DFT results

Calculations on the reaction La-O + NH3 → La-NH2 + H-O of one molecule with one La-O bond in LaAlO3 in non-crystalline form (at one 2.37 Å bond picked for a low product, with the attacked La bonded to 6 O, and the leaving O to 4 La at angles of 96°, 115° and 138° to the bond) with r2SCAN+rVV10 (remark: this method missed its lab check on reaction energies; a learned potential made the glass; other bonds change too; the search is unsure in glasses with a metal; the attacked bond doesn't fully break) yield a reaction energy (from the free gas and the empty glass, negative if favourable) of -0.80 eV.

Calculations on the gas-phase dissociative electron attachment e⁻ + GeMe3(OtBu) → GeMe3 + OtBu⁻ with B2GP-PLYP-D3(BJ)//ωB97X-D3(BJ) (remark: not checked against measurements) yield a thermochemical threshold energy at 0 K of 2.28 eV.

With r2SCAN-D4//ωB97X-D3(BJ), we obtain for gaseous Hhfac (name: hexafluoroacetylacetone (enol)) (remark: this method's mean absolute error is over its lab check's limit) a vertical ionization energy of 10.47 eV and an adiabatic electron affinity of 1.83 eV.

Calculations on cyclo[CCCHCHCH] adsorbed on Mo(110) precovered with 10.7 O per nm² (surface cell area 1.12 nm²) with optB88-vdW//rev-vdW-DF2 (remark: the same calculation in rev-vdW-DF2 missed its lab check on clean surfaces; the layer has a lower arrangement that the search missed) yield a formation energy (against CH4(g) and H2(g)) of 5.11 eV and a change in adsorption energy from the clean surface (positive if weaker) of 0.93 eV.

Calculations on aqueous [TeO2(OH)(H2O)]⁻ (seesaw, singlet) with ωB97M-V/SMD//B3LYP-D4 with 12 explicit outer waters yield a mean total intrinsic atomic orbital charge on the outer waters of -0.46 e.

Calculations on bond scission in a free AlH2(OSiH3) molecule to form AlH2 and SiH3O with B2GP-PLYP-D3(BJ)//ωB97X-D3(BJ) (remark: not checked against measurements) yield a bond dissociation energy at 0 K of 5.89 eV.

Calculations on a-Ga-Zn-O (Ga:Zn = 2:1) containing an O_i defect (site hosting a peroxide (O₂²⁻) unit at defect charge 0, one O lying 2.04 and 2.21 Å from two Ga, the other 1.94 Å from Zn and 2.03 Å from Ga, electron chemical potential at the CBM, ½O2 reference state) with r2SCAN meta-GGA (remark: a learned potential made the glass; not checked against measurements, and a related check on crystals missed; one site in one model) yield a formation energy (charge 0) of 0.97 eV and a formation energy (charge -2) of -1.99 eV.

Calculations on polar orthorhombic (Pca21) Hf0.5Zr0.5O2 (clamped to the polar phase's (111) plane at -3% biaxial strain, in its own lowest orientation, one quasi-random Hf16Zr16O64 cell) with HSE06 on r2SCAN+rVV10 geometries (remark: not checked against measurements) yield an energy relative to the polar Pca21 film of -0.9 meV per formula unit.

With r2SCAN meta-GGA, we obtain for an O atom (of a hydroxyl; neighbours Zn at 1.96 Å (which has 5 O), In at 2.12 Å (4 O); H at 0.967 Å; 0.97 Å from the defect) at interstitial H (charge -1; as a hydroxyl; nearest metals Zn at 2.4 Å, Ga at 2.5 Å, In at 2.5 Å, In at 2.8 Å and Ga at 3.2 Å) in low-density a-InGaZnO4 (ρ = 5.53 g/cm³) (remark: such values missed their lab check; a learned potential made the glass; metals trap two of the electrons, and in HSE06 such forms are almost never as stable as charge +1; includes a lasting rearrangement of the glass) a quadrupole coupling C_Q of ¹⁷O of -6.27 MHz and a field-gradient asymmetry η of 0.71.

With harmonic transition-state theory on r2SCAN+rVV10//rev-vdW-DF2, we obtain for the conversion of adsorbed CH3OH and adsorbed chlorine into adsorbed CH3O and adsorbed HCl on Ni(111) (remark: the same calculation in rev-vdW-DF2 missed its lab check on barriers) a log10 of the forward rate constant in s⁻¹ (200 °C, per site at unit coverages) of 1.3, a log10 of the forward rate constant in s⁻¹ (300 °C, per site at unit coverages) of 3.4, a log10 of the forward rate constant in s⁻¹ (400 °C, per site at unit coverages) of 4.9 and a log10 of the backward rate constant in s⁻¹ (300 °C, per site at unit coverages) of 11.3.

With CCSD(T)//ωB97X-D3(BJ), we obtain for the gas-phase dissociative ionization e⁻ + VOBr → VO + Br⁺ + 2 e⁻ (remark: not checked against measurements; some of this molecule's thresholds have a large triples correction) a thermochemical threshold energy at 0 K of 15.51 eV.

With GGA-PBEsol, we obtain for vacancy-compensated N-doped tetragonal HfO2 (P42/nmc), with N on 9.38% of anion sites and vacancies on 4.69% of O sites (fully relaxed Hf32O55N6 supercell) (remark: not checked against measurements; the tetragonal cell is distorted, and is tetragonal only on average; the atoms moved further after the cell was relaxed, which leaves some stress) a shortest edge of the pseudocubic cell of 5.047 Å, a middle edge of the pseudocubic cell of 5.061 Å and a longest edge of the pseudocubic cell of 5.108 Å.

With optB88-vdW//rev-vdW-DF2, we obtain for the surface reaction Ti(N(CH3)2)3(ads) → Ti(N(CH3)2)2(ads) + N(CH3)2(ads) on Al3Ti(110) with Al termination (remark: the same calculation in rev-vdW-DF2 missed its lab check; the program warned about an electronic state) an activation barrier from the adsorbed reactant of 1.04 eV.

With r2SCAN+SOC + Boltzmann transport with a constant mean free path, we obtain for the calcium beryllium germanide CaBe2Ge2 in P4/nmm (DFT-r2SCAN optimised crystal structure) (remark: the same calculation in r2SCAN missed its lab check; so anisotropic that a polycrystal's value can lie far from the mean) an ordinary weak-field Hall coefficient at 295 K (negative if electron-like) (field along a) of 6.13 ×10⁻¹⁰ m³/C, an ordinary weak-field Hall coefficient at 295 K (negative if electron-like) (field along c) of 2.06 ×10⁻¹⁰ m³/C and an ordinary weak-field Hall coefficient at 295 K (negative if electron-like) (averaged over directions) of 4.77 ×10⁻¹⁰ m³/C.

Calculations on Si-H bond cleavage in Si(GeH3)F2-H (SiGe cluster model) by aqueous HF (3 additional explicit H₂O, etchant at 1 mol L⁻¹, associative reaction path) with DLPNO-CCSD(T)/CBS//B3LYP-D4 plus ωB97M-V/SMD solvation (remark: this method missed its lab check) yield a Gibbs energy of the reactant complex relative to the separated reactants (25 °C) of 31.9 kJ/mol, a Gibbs energy of the intermediate relative to the separated reactants (adduct, 25 °C) of 23.4 kJ/mol, a Gibbs energy of the second transition state relative to the separated reactants (Si-H breaks and H transfer, 25 °C) of 62.4 kJ/mol and a Gibbs energy of the product complex relative to the separated reactants (25 °C) of -63.3 kJ/mol.

Calculations on the reaction Ru(tmm)(CO)3 → Ru(tmm)(CO)2* + CO (Ru(tmm)(CO)3 = tricarbonyl(trimethylenemethane)ruthenium) at a full inhibitor layer of bis(dimethylamino)dimethylsilane (bound by SiMe2(NMe2)2 + H* → SiC4H12N* + C2H7N; 1.4 per nm²), less one molecule per cell, on Cu2O(100) with 5.6 bridging OH/nm² (model of native copper oxide) (1.43 nm² supercell) with HSE06-D3(BJ)//r2SCAN+rVV10 (remark: not checked against measurements; an unconfirmed saddle) yield a transition-state energy (relative to the separated reactants) of 0.77 eV, an activation barrier (from the adsorbed state) of 1.54 eV and a shift of the transition-state energy by the inhibitor (inhibited less uninhibited surface, each at its best site) of -0.26 eV.

With HSE06 hybrid DFT, we obtain for a hydrogen dopant on a sulfur site (HS) in 3R-MoS2 in R3m (substitutional site 3a, coordination number 3 with Mo ligands, mean bond length at the site 2.40 Å) (remark: this method missed its lab check) a transition level above valence band (0/-1) of 0.61 eV and a transition level below conduction band (0/-1) of 0.73 eV.

With ωB97X-D3(BJ), we obtain for an intermediate of the gas-phase ligand exchange TiCl4 + AlH3 → TiHCl3 + AlH2Cl (singlet, with both the old and the new bonds) an entropy at 298 K and 1 bar relative to the separated reactants of -132.1 J/(mol K), a Ti-Al distance (additional bond between the two reactants) of 3.01 Å, a Ti-Al Mayer bond order (additional bond between the two reactants) of 0.23 and a total Hirshfeld charge on the first reactant's atoms of 0.04 e.

With r2SCAN meta-GGA, we obtain for an isolated 0.72 nm thick (110) slab of intermetallic Al3Sc in Pm-3m (5 atomic layers thick, Al-terminated top and bottom, top side covered with 4.2 ordered H adatoms per nm²) (remark: this method missed its lab check on elements' work functions) a work function (mean of the top and bottom faces) of 4.11 eV.

With r2SCAN meta-GGA, we obtain for wurtzite-type AlN with scandium substituted on 16.7% of the cation sites ((0001) film, εxx = εyy = -2%, single SQS cell (Al40Sc8N48), lowest unconstrained switching pathway found, 48 f.u. switched) (remark: not checked against measurements) a switching barrier of 81.8 meV per formula unit.

Calculations on gaseous OsO2F (name: fluorodioxoosmium) with binary-encounter-Bethe (BEB) theory on Hartree-Fock orbitals with an ωB97M-V threshold (remark: not checked against measurements; its ionization threshold is unsure; Hartree-Fock's electronic state may differ from DFT's) yield a total electron-impact ionization cross section at 12 eV of 0.0612 Å², a total electron-impact ionization cross section at 15 eV of 0.338 Å², a total electron-impact ionization cross section at 20 eV of 1.37 Å², a total electron-impact ionization cross section at 30 eV of 3.70 Å², a total electron-impact ionization cross section at 50 eV of 6.05 Å² and a total electron-impact ionization cross section at 70 eV of 6.95 Å².

With r2SCAN+rVV10//PBE0-D3(BJ), we obtain for the gas-phase reaction SiH3Cl → SiHCl + H2 (remark: the same calculation in ωB97M-V missed its lab check on main-group barriers) an activation enthalpy at 298 K (one step) of 244.2 kJ/mol.

Calculations on interstitial O atom in a symmetric Mo(110)/amorphous Al2O3/Mo(110) structure (distance to the outermost electrode plane 1.3 Å, interface 2, sheet density 8.9×10¹³ cm⁻²) with HSE06 hybrid DFT (remark: one site in one model; not checked against measurements) yield a formation energy at the electrode's Fermi level (against O2 molecules) of -3.72 eV.

Calculations on an ordered monolayer of the thiol C11H24S (R-SH → RS* + H*, R = undecyl, H* on a surface anion) on clean α-Al2O3(0001) surface (5.11 molecules/nm², 1 per cell) with rev-vdW-DF2 (remark: this kind of calculation missed its lab check; such tilts were far too large) yield a tilt of the tails from the surface normal of 25 degrees.